Simulation summary

Within r2SCAN+rVV10, HfCl4 on Cl-terminated Si0.5Ge0.5(100)-(2×1), with one Cl per dimer atom (undissociated, 0.82 molecules/nm²) (remark: one random arrangement of the alloy) is found to have a Q_Bader(adsorbate), net of 0.00 e and an adsorbate-induced shift of the vacuum level of 0.18 eV.